| Compound | Symmetry | Case | Method | Remark | Result |
|---|---|---|---|---|---|
| amorphous In-Ga-Zn-O (In:Ga:Zn = 2:3:1) | - | O atom (of a hydroxyl; neighbours Ga at 1.89 Å (which has 4 O), In at 2.14 Å (4 O); H at 0.990 Å; 0.99 Å from the defect) at an O vacancy holding two H (charge +2; as one H on metal and a hydroxyl; the missing O was bonded to 1 In and 2 Ga; nearest metals Ga at 1.8 Å, In at 2.2 Å, Ga at 2.5 Å, Ga at 3.4 Å and Ga at 3.8 Å) | LAK on r²SCAN geometries | such values missed their lab check; a learned potential made the glass | ¹⁷O QCC (C_Q) 5.81 MHz; ηQ 0.74 |
| amorphous In-Ga-Zn-O (In:Ga:Zn = 5:1:3) | - | O atom (bonded to 1 Ga and 3 Zn; 2.64 Å from the defect) at an O vacancy holding one H (charge +1; as H on metal; the missing O was bonded to 2 In and 2 Zn; nearest metals Zn at 1.9 Å, Zn at 2.0 Å, In at 2.2 Å, In at 2.4 Å and Ga at 3.3 Å) | LAK on r²SCAN geometries | such values missed their lab check; a learned potential made the glass | ¹⁷O QCC (C_Q) 3.04 MHz |
| InAlP2 (P-4m2) with Mg on 3.12% of the In sites (3.4×10²⁰ cm⁻³) | - | ordered alloy, periodic array of neutral dopants, at the undoped r2SCAN lattice, no spin-orbit coupling | LAK on r²SCAN geometries | the same calculation in HSE06 missed its lab check | hole effective mass from the plasma frequency 0.663 m₀; bare plasma frequency ωp 0.841 eV |
| In+Y co-substituted AlN in the zinc blende structure (cation site fractions: In 16.7%, Y 16.7%) | - | zero stress, one Al32In8Y8N48 special quasirandom structure (SQS) | r²SCAN+rVV10 | not checked against measurements | cell length a 4.608 Å |
| bare α-Al2O3(1-102) slab | - | ordered monolayer of the carboxylic acid C11H5F17O2 (R-COOH → RCOO* + H*, R = 1H,1H,2H,2H-perfluorodecyl, H* on a surface anion), coverage 3.08 molecules nm⁻², 3 per surface cell | rev-vdW-DF2 | - | n(gauche) for the tail bonds 1 per cell; ⟨N_bonds⟩ (molecule–surface) 2 per molecule; mean bonding distance between oxygen in the molecule and aluminum in the surface 1.92 Å |
| Ru2Al3 | I4/mmm | vacancy-assisted Mn migration, replacing ruthenium, with a ruthenium-site vacancy as its partner | DFT (r2SCAN) | this method missed its lab check; an upper bound | activation energy for diffusion with a frozen-in vacancy concentration 3.24 eV |
| gas-phase protolysis MoO2(acac)2 + HCOOH → MoO2(HCOO)(acac) + Hacac | - | Hacac: acetylacetone (enol), acac: acetylacetonate | PW6B95-D3(BJ)//ωB97X-D3(BJ) | the same calculation in ωB97M-V missed its lab check on transition metals' reaction enthalpies | heat of reaction ΔH at 298 K 22.6 kJ/mol |
| amorphous In-Ga-Zn-O (In:Ga:Zn = 2:1:2) | - | O atom (bonded to 1 In, 1 Ga and 2 Zn; 3.60 Å from the defect) at an O vacancy holding one H (charge -1; as H on metal; the missing O was bonded to 2 In and 1 Ga; nearest metals Ga at 1.6 Å, In at 1.6 Å, In at 2.8 Å, Ga at 3.2 Å and Zn at 3.5 Å) | DFT (r2SCAN) | not checked against measurements; a learned potential made the glass; it may ionize in a larger cell; metals trap two of the electrons, and in HSE06 such forms are almost never as stable as charge +1; without the cell's charged background, about 0.2 eV higher per unit of positive charge; with the core hole its sign may differ | O 1s binding energy shift in the initial-state approximation, relative to the O mean in the pristine film 0.05 eV; initial-state O 1s core-level binding energy shift relative to the same atom in the defect-free structure -0.34 eV |
| the reaction Co(CH2CHCH2)* → Co* + CH2CHCH2* on Co/Si-terminated CoSi2(110) | - | - | rev-vdW-DF2 | this method missed its lab check | activation barrier relative to the adsorbed reactant 0.47 eV |
| amorphous In-Ga-Zn-O (In:Ga:Zn = 10:1:1) | - | In atom (bonded to 5 O at 2.07 to 2.31 Å), quenched sample no. 7, free of defects | LAK on r²SCAN geometries | such values missed their lab check, which had only other elements; a learned potential made the glass | ¹¹⁵In NMR quadrupolar coupling parameter C_Q -166 MHz |
| inward F diffusion step at the CoSi(100) surface terminated by Co and Si | - | θ_F = 5.1 nm⁻² (4 atoms/cell), least-bound adatom, IS: lowest on-surface minimum, FS: lowest subsurface minimum at depth ≤ 2.15 Å, rest of the adlayer still adsorbed | r²SCAN+rVV10 + harmonic transition-state theory on rescaled rev-vdW-DF2 geometries and vibrations | not checked against measurements; the slab may have a lower magnetic state; the saddle leads to a state with another adatom moved | log10 k (k in s⁻¹) at 200 °C -40.8; log10 k (k in s⁻¹) at 300 °C -31.6; log10 k (k in s⁻¹) at 400 °C -25.1 |
| MgF2 | P42/mnm | rutile-type, [001] uniaxial tension, all other stress components relaxed | DFT (r2SCAN) | past the first instability in r2SCAN | true stress at 20% elongation 21.8 GPa; true stress at 22.5% elongation 22.8 GPa; true stress at 25% elongation 23.6 GPa; true stress at 27.5% elongation 24.0 GPa; true stress at 30% elongation 24.3 GPa; true stress at 32.5% elongation 24.4 GPa |